DFT results

Formula, Symmetry, System, Theory, Remark, Result
Sr3CuSbTe2, P63/mmc, "neutral Te monovacancy, in the tellurium-rich limit", r2SCAN+rVV10, -, defect formation energy 4.53 eV
W4SiB4, Immm, (001) surface, r²SCAN, -, specific surface energy 1.03 J/m^2
SrSiF6, R-3, -, r²SCAN, -, E_ST(h⁺) 1.47 eV; energy of the self-trapped hole level above the valence band maximum 4.18 eV; energy barrier for small-polaron hopping of holes 0.15 eV
Zn2NF (213), I-42d, -, r2SCAN+rVV10, may be polar, specific surface energy 1.09 J/m^2
SrHf7N8, Fm-3m, -, r²SCAN, -, bulk modulus 252 GPa
Li8TaO6, P-1, (100) surface, r²SCAN, -, ionization energy 3.20 eV
Ho3Er3Ta4B20, P6/mmm, -, LDA, -, bulk modulus 242 GPa
SrAl3Ge, P4/mmm, -, r²SCAN, -, bulk modulus 52 GPa
MnSi2, I4/mmm, -, PBEsol, -, total magnetic moment per atom 0.00 μB/atom
Sb2TeSe3, P1, -, r2SCAN+rVV10, -, total magnetic moment per atom 0.00 μB/atom
NbGaSi (131), Cmcm, -, r²SCAN, -, specific surface energy 1.78 J/m^2
N2O, Pnma, -, rev-vdW-DF2, -, formation energy from the elements 0.02 eV atom⁻¹
YTaBe2Si2, P-3m1, -, r²SCAN, -, shear modulus G 110 GPa; Young's modulus 260 GPa
GeAs2Te4, P63mc, -, rev-vdW-DF2, -, formation energy from the elements -0.03 eV atom⁻¹
BAsO3, R3c, -, HSE06, -, calculated smallest direct gap 5.62 eV; density 2.89 g/cm3; decomposition energy ΔE_d (compound minus competing phases) 60 meV per atom
Hf3Pt3In2Sb, Imm2, -, PBEsol, -, formation energy from the elements -0.84 eV atom⁻¹